Simulation summary

compound & space group & functional & remark & alloy formation enthalpy from the P42/mnm parent compounds MgSe and ZnSe [meV/atom] \\
\hline
ordered Mg0.5Zn0.5Se & #31 & HSE06 & doubtful: it includes the strain energy of another functional's geometry & 11.96 \\